DFT (r2SCAN) gives the aluminum–fluorine complex (Al_La–F_O) in A-type La2O3 (charge +1, at a 6-fold site of O, Cs symmetry, local vibrational mode: the 3rd highest of 4, mostly of atoms other than the defect's Al and F) a modal KE fraction (O neighbour, 1.81 Å from defect Al) of 0.41, a proportion of the vibrational mode's kinetic energy carried by an O neighbour 1.80 Å away from the Al of the defect (greatest share of 3 such neighbours) of 0.18, a fractional contribution to the mode's kinetic energy from the 2nd largest contributor of 3 oxygen atoms 1.80 Å from the defect's aluminum of 0.17, a KE(O)/KE(mode) for O at 1.80 Å from defect Al (3rd highest ratio of 3 such atoms) of 0.17 and a proportion of the vibrational mode's kinetic energy localised on the aluminum of the defect of 0.05.
RPBE//rev-vdW-DF2 gives the reaction Ru(C2H5)Cp(CO)2* + O* → Ru(CH3CH)Cp(CO)2* + OH* on Ru(10-15) precovered with 5.9 O per nm² (1.69 nm² cell) (remark: the layer rearranges into a higher form than its reference, and a lower one may exist; the search may have missed a lower arrangement of the layer; the clean surface's cell may differ in width; it binds differently on the clean surface) a change in transition-state energy from the clean surface, with both energies relative to the gas of 1.37 eV.
harmonic transition-state theory on rev-vdW-DF2 gives the reaction Ta(NH2)Cp2* → TaCp2* + NH2* on N-terminated ε-TaN(10-11) (remark: this method missed its lab check on barriers) a 200 °C forward rate constant, log10(k/s⁻¹) of 7.4, a 300 °C forward rate constant, log10(k/s⁻¹) of 8.3, a 400 °C forward rate constant, log10(k/s⁻¹) of 8.9 and a log10 of the reverse reaction rate per site in s⁻¹ at unit coverages and 300 °C of -1.7.
r2SCAN+rVV10 predicts that HfO2:(Sc,W) in the polar Pca2₁ phase, on 12.5% and 6.25% of cation sites respectively (cell relaxed to zero stress, single Hf26Sc4W2O64 SQS, lowest-energy polarization inversion path found with no imposed uniformity, 32 f.u.) (remark: not checked against measurements) has a ferroelectric switching energy barrier of 41.4 meV per formula unit.
PBEsol on r2SCAN+rVV10 geometries predicts that perovskite SrZrO3 with 1 Si for Zr in 8 formula units (stress-free, space group R-3, pseudocubic axes a ≤ b ≤ c) (remark: this method missed its lab check) has an optical dielectric constant ε_opt (E ∥ a) of 4.63, an ion-clamped dielectric constant along b of 4.63 and an optical dielectric constant along the c axis of 4.63.
RPBE gives MgAl2O4 (Fd-3m) (spinel structure, in shear on (111) along [-1-12], other stresses relaxed) a shear stress based on instantaneous area at a shear strain γ of 1.4% of 0.97 GPa, a shear stress based on instantaneous area at a shear strain γ of 3.5% of 2.50 GPa, a shear stress based on instantaneous area at a shear strain γ of 7% of 5.17 GPa, a shear stress based on instantaneous area at a shear strain γ of 10.5% of 7.90 GPa, a shear stress based on instantaneous area at a shear strain γ of 14% of 10.5 GPa and a shear stress based on instantaneous area at a shear strain γ of 17.5% of 13.0 GPa.
rev-vdW-DF2 predicts that an ordered monolayer of the carboxylic acid C7HF5O2 (R-COOH → RCOO* + ½ H2, R = pentafluorophenyl) on clean Al(111) (2.9 molecules/nm², 1 per cell) has a number of adsorbate–surface bonds averaged over the molecules of 2 per molecule and an average O–Al bond length (molecule–surface) of 1.91 angstrom.
ωB97M-V/SMD//B3LYP-D4 gives the transformation of SiF3(Si(GeH3)(SiH3)2) into SiF4 and SiH(GeH3)(SiH3)2 by reaction with HF under aqueous conditions (1 M in pure H2O, no dissociation, no explicit solvent waters) (remark: checked against only a few measurements; the continuum hydrates HF too weakly) a Δ_rG(25 °C) of -116.0 kJ/mol and a ΔE_elec of reaction of -103.8 kJ/mol.
ωB97X-D3(BJ) gives the insertion channel of the gas-phase SiHCl + SiHCl3 reaction leading to SiH2ClSiCl3 an entropy of the singlet transition state relative to the separated reactants at 298 K and 1 bar of -163.0 J/(mol K) and a zero-point energy of the singlet transition state relative to the separated reactants of 1.0 kJ/mol.
hybrid DFT (HSE06) predicts that Zn on Al's site near the interface of amorphous Al2O3 on amorphous In3GaZn2O8 (0.3 Å into the amorphous Al2O3 from interface 1, at a site bonded to 4 O) (remark: one site in one model; the glass itself may hold the carrier; involves a charge at which the stack's own anions bond to each other; this method missed its lab check) has an ε(+1/0) − E_VBM, a-In3GaZn2O8 of 0.38 eV, a depth of the (+1/0) defect level below the conduction band edge of amorphous In3GaZn2O8 of 1.88 eV, an ε(+1/0) − E_VBM, a-Al2O3 of 0.22 eV and a depth of the (+1/0) defect level below the conduction band edge of amorphous Al2O3 of 5.22 eV.
hybrid DFT (HSE06) predicts that an As vacancy with added F near the interface of Al2O3 on GaAs(001) terminated by Ga (interface 1 (cation-terminated upper (001) face of GaAs under Al2O3), 1.7 Å into GaAs) (remark: one site in one model; the defect moves or rebonds away from this site; includes a wider rearrangement of the stack; a lower state of another sort isn't counted; its depth differs with its charge; not checked against measurements) has a ΔE(passivation) with F2 molecules as the source or sink of atoms, for ε_F at midgap in GaAs (negative values exothermic) of -4.21 eV and a defect passivation reaction energy from HF evolving 1/2 H2, exothermic negative, E_F at midgap of GaAs of -1.30 eV.
HSE06 on r2SCAN geometries predicts that an O atom (bonded to 1 In and 3 Ga; 3.88 Å from the defect) at an O vacancy (charge +2; the missing O was bonded to 2 In and 2 Ga; nearest metals In at 2.0 Å, Ga at 2.3 Å, Ga at 2.4 Å, In at 2.5 Å and In at 3.5 Å) in amorphous In-Ga oxide (In:Ga = 1:2) (remark: such values missed their lab check; a learned potential made the glass) has a C_Q(¹⁷O) of 2.95 MHz.
LAK ΔSCF on r2SCAN geometries predicts that a Hf atom (bonded to 4 O at 2.02 to 2.22 Å and 1 Ti at 3.09 Å; 1.8 Å from the defect's centre; 2.5 Å into the monoclinic HfO2(001) from the electrode's outer plane) at an O vacancy (0.9 Å outside the electrode's outer plane) in a stack of TiN(111)/m-HfO2(001)/TiN(111) stack (remark: atoms' shifts narrowly missed their lab check; one small model of the interface; the frozen core made Hf's shifts 21% too large in test molecules) has a ΔE_B(Hf 4f) relative to the same atom in the defect-free system of -0.02 eV.
HSE06-D3(BJ)//r2SCAN+rVV10 gives the reaction N-H* + SiBr4 → N-SiBr3* + HBr (first ligand exchange) on β-Si3N4(0001) with NH2 at 6.0 × 10¹⁴ cm⁻² and NH at 6.0 × 10¹⁴ cm⁻² (computational cell spanning 1.50 nm^2) (remark: r2SCAN+rVV10 missed its lab check on barriers) a reaction barrier with respect to the adsorbed initial state of 0.29 eV, an E(TS) − E(separated reactants) of -0.29 eV and a reverse reaction barrier, measured from an intermediate of 0.47 eV.
HSE06 on r2SCAN geometries predicts that an In atom (bonded to 5 O; to 6 O without the defect; 2.50 Å from the defect) at an O vacancy holding one H (charge +1; as H on metal; the missing O was bonded to 1 In and 2 Ga; nearest metals Ga at 1.6 Å, Ga at 2.0 Å, In at 2.5 Å, Ga at 3.3 Å and Ga at 3.6 Å) in amorphous indium-gallium oxide (1:5 In:Ga) (remark: such values missed their lab check, which had only other elements; a learned potential made the glass; the sign means little, as η is near 1) has a C_Q(¹¹⁵In) of -301 MHz.
r2SCAN+rVV10 gives the reaction AlCl3 → AlCl2* + Cl* (dissociative adsorption) on clean Ta(110) (1.23 nm² simulation cell) (remark: not checked against measurements) a best-site reaction energy, separated reactants to product (best of the sites found) of -3.68 eV.
RPBE//rev-vdW-DF2 gives the reaction Ir(CH2CHCHCH2)(Cp)* → Ir(cyclo[CCHCHCHCH])(CH2CHCHCH2)* + H* on Ir(211) precovered with 7.7 CO per nm² (1.82 nm² cell) an E_TS − E(gas-phase reactant) of 1.86 eV and a change in transition-state energy from the clean surface, with both energies relative to the gas of 3.35 eV.
HSE06 on r2SCAN geometries gives an In atom (bonded to 6 O; 3.26 Å from the defect) at an O vacancy with one H 4.1 Å away (charge -1; as H on metal; the missing O was bonded to 1 In and 2 Ga; the metals nearest to the vacant site are In at 1.6 Å, In at 1.6 Å, In at 2.9 Å, In at 3.2 Å and Ga at 3.5 Å) in amorphous indium-gallium oxide (2:1 In:Ga) (remark: such values missed their lab check, which had only other elements; a learned potential made the glass; metals trap two of the electrons, and in HSE06 such forms are almost never as stable as charge +1) a C_Q(¹¹⁵In) of 254 MHz.
r2SCAN+rVV10 predicts that the reaction PH2* → PH* + H* (decomposition of an adsorbed fragment; the group's H moves to a surface Sb atom that is three or more bonds from its site, and its P atom bonds to a surface Ga atom that is two bonds from its site) at two bonded surface atoms (Ga-PH2 and Sb-H) on GaSb (110) surface, otherwise clean (1.58 nm² simulation cell) (remark: the surface rearranged as it relaxed) has a formed H-Sb bond length in the final state (FS) of 1.70 angstrom and a formed P-Ga bond length in the final state (FS) of 2.33 angstrom.
r2SCAN+rVV10 predicts that the band of the symmetric Sn-Cl stretch of Cl bonded to Sn (mixed with the motion of the slab's own bonds; 2 modes per cell) at the reacting site after the step SnCl4(g) → SnCl3* + Cl* (at two bonded surface atoms (bare Si and bare Si)) on otherwise H-saturated Si(110) surface (slab model with a cell area of 1.3 nm²) (remark: the product may have lower forms; less sure, as it couples to atoms that were held) has an intensity-weighted average harmonic wavenumber of 354 cm⁻¹ and a harmonic wavenumber ν̃ of the deuterated analogue (D instead of H) of 349 cm⁻¹.
r2SCAN molecular dynamics gives the recoil ejection of HfF from the surface of HfO2(-111) (monoclinic), bare then modified, O ⟶ 2 F at 0.8 nm⁻² (Hf at z_top − 1.59 Å (z_top = highest atom), HfF kicked as one unit along the outward normal with its shared ligands, bonded to the surface via 6 Hf-O and 2 F-Hf, A = 1.31 nm², T = 0 K, 22.75 eV recoil, single trajectory, fragment = kicked atoms + ligands that went with them − any that came off) (remark: may be off, as the trajectory didn't conserve energy well) a kinetic energy of the departing fragment along the surface normal at t = 101.75 fs of 4.76 eV, a kinetic energy of the departing fragment along the surface normal at t = 127.65 fs of 3.44 eV, a kinetic energy of the departing fragment along the surface normal at t = 153.57 fs of 3.54 eV, a kinetic energy of the departing fragment along the surface normal at t = 183.97 fs of 2.58 eV, a kinetic energy of the departing fragment along the surface normal at t = 218.18 fs of 1.74 eV and a kinetic energy of the departing fragment along the surface normal at t = 256.99 fs of 1.73 eV.
DD-PBE0 on HSE06 geometries gives the niobium–oxygen complex (Nb_Zr–O_i) in monoclinic ZrO2 (charge 0, spin 1/2, about C1 symmetry, nucleus: Zr with 7 O at 2.06 to 2.30 Å, 3.13 Å from the atom with the most spin) (remark: this charge is never the stable one; the isotropic part lacks core polarization) an anisotropic component (A∥ − A_iso)/2 of the ⁹¹Zr hyperfine tensor of 0.22 MHz.
r2SCAN+rVV10 gives a single Ti adatom on suspended single-layer 1H-MoS2 containing one S vacancy in its upper face, at 2% biaxial tension (at the transition state for crossing the sheet) a sheet distortion energy (E_dist) of 5.53 eV.
r2SCAN+rVV10 predicts that the ligand transfer Cl* + HBr → Br* + HCl, which hands Br to a top Ni atom (originally bonded to 5 Cl) on NiCl2(10-14) (1.44 nm² cell) (remark: the saddle may be that of another motion) has a Br-Ni separation at the saddle point (bond formed in the reaction) of 2.34 angstrom, a H-Cl separation at the saddle point (bond formed in the reaction) of 1.30 angstrom, a H-Br separation at the saddle point (bond broken in the reaction) of 3.49 angstrom, a Cl-Ni separation at the saddle point (bond broken in the reaction) of 2.92 angstrom and a lower bound on ν‡, the imaginary frequency at the saddle point of 268 cm⁻¹.
DFT (r2SCAN) predicts that a Ga atom (bonded to 4 O; 3.60 Å from the defect) at an O vacancy (charge 0; the missing O was bonded to 1 Ga and 3 Zn; nearest metals Ga at 1.6 Å, Zn at 1.6 Å, Zn at 2.1 Å, Zn at 2.4 Å and Ga at 3.4 Å) in amorphous In-Ga-Zn oxide (In:Ga:Zn = 1:3:6) (remark: such values missed their lab check; a learned potential made the glass) has a ⁷¹Ga quadrupolar coupling constant C_Q of 17.7 MHz and an EFG tensor asymmetry of 0.45.
rev-vdW-DF2 predicts that CHC(CF3)O adsorbed on Rh(100) (remark: this method missed its lab check) has a formation energy relative to CH4(g), H2O(g), HF(g) and H2(g) of 4.21 eV.
PBEsol ΔSCF on r2SCAN geometries gives Si on Hf's site next to a vacancy of O in HfSiO4 (I41/amd) (charge -2, atom: O with 2 Si at 1.63 to 1.89 Å and 1 Hf at 2.23 Å, 1.9 Å from the defect) (remark: such values missed their lab check) a binding-energy shift of the O 1s photoemission peak from its position in the defect-free material of -0.50 eV.
DD-RSH-CAM predicts that strontium on the zinc site (Sr_Zn) in MgZn3Se4 (P-43m) (alloy with ordered site occupancies) has a nearest-neighbor Sr-Se distance (charge state +2) of 2.86 angstrom, a displacement of Sr from the lattice site in charge state +2 of 1.67 angstrom, a nearest-neighbor Sr-Se distance (charge state 0) of 2.86 angstrom and a displacement of Sr from the lattice site in charge state 0 of 0.05 angstrom.
HSE06+D3(BJ) gives a dangling bond on an O atom bonded to two Al, near the interface between amorphous Al2O3 and 1L MoS2 (1.2 Å into the amorphous Al2O3 from interface 1, total charge 0, reaction: O-H → bare O + H on a nearby anion) (remark: one path at one site in one model; the end is hardly a minimum; not checked against measurements) a back-reaction barrier, E_b,rev of 0.03 eV and a reaction energy (negative = exothermic) of 0.10 eV.
DFT (r2SCAN) predicts that an O atom (bonded to 1 In and 3 Zn; 3.58 Å from the defect) at interstitial H (charge -1; as a hydroxyl; nearest metals Zn at 2.5 Å, Zn at 2.7 Å, In at 2.8 Å, Zn at 2.8 Å and In at 3.1 Å) in amorphous indium-zinc oxide (1:2 In:Zn) (remark: such values missed their lab check; a learned potential made the glass; it may ionize in a larger cell; metals trap two of the electrons, and in HSE06 such forms are almost never as stable as charge +1; includes a lasting rearrangement of the glass) has a C_Q(¹⁷O) of 0.93 MHz and an EFG tensor asymmetry of 0.88.
r2SCAN+rVV10//rev-vdW-DF2 predicts that CuI* → Cu* + I* on θ-CuAl2(001) terminated by Al, Cu-precovered at 21.9 per nm² (periodic surface cell of 1.46 square nanometres) (remark: the same calculation in rev-vdW-DF2 missed its lab check on clean surfaces' barriers; the surface itself rearranges; the layer rearranges into a lower form than its reference; the layer has a lower arrangement that the search missed; the barrier may be far too high, as the path may not begin at the reactant's lowest pose; counts from the reactant's rearranged layer; the top may be too high, as its layer is in a higher form than the reactant's; the layer is metastable; the products may have a lower form, or attract; the top lies below the separated reactants or products) has a reverse activation barrier from the separately adsorbed products of -0.30 eV.
HSE06 ΔSCF predicts that an O atom (bonded to 1 Al at 1.72 Å and 2 Zn at 1.89 to 1.90 Å; bonded to the added Zn; 0.3 Å into the amorphous InGaZn4O7 from the interface) at Zn on Al's site (charge -1; 0.2 Å into the amorphous InGaZn4O7 from the interface) in a stack of all-amorphous Al2O3-on-InGaZn4O7 stack (remark: atoms' shifts narrowly missed their lab check; one small model of the interface) has a ΔE_B(O 1s) relative to the same atom in the defect-free system of -0.99 eV.